DFT results

According to r²SCAN, H_i in a-In-Sn-O (In:Sn = 5:1) (q = -1, H–In = 1.84 and 1.84 Å, nearest O at 2.45 Å from H) (remark: a learned potential made the glass; this method's wavenumbers just missed their lab check) has a highest harmonic wavenumber of H of 1758 1/cm and a Bader net charge on hydrogen of -0.42 e.
At the r²SCAN level, H_i in a-In-Ti-O (In:Ti = 5:1) (charge state -1, H bonded to In (1.75 Å), closest O 2.62 Å away from H) (remark: a learned potential made the glass; this method's wavenumbers just missed their lab check) shows a highest harmonic wavenumber of H of 1682 1/cm and a Bader net charge on hydrogen of -0.39 e.
According to r²SCAN, an O vacancy holding one H in amorphous In-W-Zn oxide (In:W:Zn = 3:1:2) (charge +1, with H bonded to Zn at 1.64 Å, In at 2.06 Å, and 2.80 Å from the nearest O) (remark: a learned potential made the glass; this method's wavenumbers just missed their lab check) has a highest harmonic wavenumber of H of 1502 1/cm and a Bader net charge on hydrogen of -0.44 e.
According to r²SCAN, H_i in a-In-Hf-O (In:Hf = 5:1) (charge q = -1, H threefold coordinated to In at 1.91, 1.97 and 2.32 Å, with its closest O 2.45 Å away) (remark: a learned potential made the glass; this method's wavenumbers just missed their lab check) has a highest harmonic wavenumber of H of 1424 1/cm and a Bader net charge on hydrogen of -0.50 e.
According to r²SCAN, an O vacancy occupied by a single H atom in amorphous In-Sn-Zn-O (In:Sn:Zn = 4:1:1) (one H–Zn bond (1.76 Å) and one H–Sn bond (1.81 Å), first O neighbour of H at 2.50 Å, defect in the +1 charge state) (remark: a learned potential made the glass; this method's wavenumbers just missed their lab check) has a highest harmonic wavenumber of H of 1672 1/cm and a Bader net charge on hydrogen of -0.43 e.
At the r²SCAN level, interstitial H in a non-crystalline In-Sn-Zn mixed oxide (In:Sn:Zn = 3:1:2 by moles of metal) (q = -1, H–In = 1.83 and 2.31 Å, nearest O at 2.44 Å from H) (remark: a learned potential made the glass; this method's wavenumbers just missed their lab check) shows a highest harmonic wavenumber of H of 1438 1/cm and a Bader net charge on hydrogen of -0.44 e.
At the r²SCAN level, interstitial H in a non-crystalline In-Al-Zn mixed oxide (In:Al:Zn = 3:1:2 by moles of metal) (one H–Zn bond (1.72 Å) and one H–In bond (1.81 Å), first O neighbour of H at 2.49 Å, defect in the -1 charge state) (remark: a learned potential made the glass; this method's wavenumbers just missed their lab check) shows a highest harmonic wavenumber of H of 1636 1/cm and a Bader net charge on hydrogen of -0.42 e.
According to r²SCAN, interstitial H in amorphous In-Si oxide (In:Si = 14:1) (charge -1, with H bonded to In at 1.75 Å, and 2.49 Å from the nearest O) (remark: a learned potential made the glass; this method's wavenumbers just missed their lab check) has a highest harmonic wavenumber of H of 1637 1/cm and a Bader net charge on hydrogen of -0.38 e.
According to r²SCAN, an O vacancy holding one H in amorphous In-Nb oxide (In:Nb = 5:1) (charge +1, with H bonded to In at 1.95 Å, In at 1.95 Å, and 2.54 Å from the nearest O) (remark: a learned potential made the glass; this method's wavenumbers just missed their lab check) has a highest harmonic wavenumber of H of 1304 1/cm and a Bader net charge on hydrogen of -0.43 e.
At the r²SCAN level, H_i in a-In-W-O (In:W = 14:1) (q = -1, H–In = 1.76 and 1.99 Å, nearest O at 2.59 Å from H) (remark: a learned potential made the glass; this method's wavenumbers just missed their lab check) shows a highest harmonic wavenumber of H of 1740 1/cm and a Bader net charge on hydrogen of -0.41 e.